Compound & Case & Method & Remark & d_min(O_ads-Ti_surf) [Å] \\
\hline
atomic O adsorbed on TiN(111), with a full layer of O in the places of the next N, and H on one O in three & θ = 1.08 nm⁻² & rev-vdW-DF2 & an idealized termination; a bond of the surface opens & 1.82 \\